Q: What does SevenNet-l3i5 (machine-learned potential) give for tetragonal BaCoGa₆ in P4/mmm (pressure: 5 GPa)?
A: The volume is 18.3 Å³ per atom.

Q: What does AM05 give for orthorhombic Lu₂GaSi₂ in Immm?
A: The mean density of states in a window of roughly ±0.2 eV centred on EF is 0.412 states/eV per atom.

Q: What does PET-MAD-S 1.6 (machine-learned potential) give for tetragonal ZrIr₂SiGe in I4mm (-3% uniaxial deformation along [001])?
A: The volume is 15.8 Å³ per atom.

Q: What does vdW-DF give for rhombohedral Cu₃NbSe₃Te in R3m?
A: The volume is 26.8 Å³ per atom.

Task: estimate the LAK result for tetragonal Pb₄Hf₃O₁₀ in I4/mmm (cell parameters taken from Ba₄Hf₃O₁₀).
Answer: direction-averaged hole mass mh (harmonic mean) 0.820 m_0

Q: What does HSE06 give for HgSnSeTe in R3m (remark: doubtful: it includes the strain energy of another functional's geometry)?
A: The heat of formation is -0.20 eV/atom.

Q: What does mBEEF give for tetragonal Zr₂Pd₂InAs in I-42d?
A: The volume is 20.0 Å³ per atom.

Task: estimate the HSE12s result for monoclinic In₃GaPSb₃ in Pm (cell parameters taken from In₃GaAsSb₃).
Answer: calculated smallest direct gap 0.157 eV

Task: estimate the PBEsol result for trigonal NbSi₂O₆ in P-31m.
Answer: volume 9.1 Å³ per atom

Q: What does r2SCAN give for Ni3Sb2 in Ibam (+2% biaxial strain in the (001) plane)?
A: The cell parameter a is 6.249 angstrom, the cell parameter along the b axis is 10.61 angstrom, the lattice constant c is 4.859 angstrom, the density ρ is 8.655 g/cc, the average nearest-neighbor distance is 2.504 angstrom and the shortest center-to-vertex distance in the Ni coordination polyhedron is 2.429 angstrom.

Q: What does r2SCAN+D3(BJ) give for orthorhombic C₁₃H₁₆Ru in P2₁2₁2₁ (pressure: 4 GPa) (remark: doubtful: the cell isn't fully relaxed)?
A: The calculated VBM–CBM gap is 3.29 eV.

Q: What does HSE06+D3(BJ) give for monoclinic SeOCl₂ in P2₁/m (pressure: 1 GPa)?
A: The calculated smallest direct gap is 4.295 eV and the median ħω of optical transitions is 7.412 eV.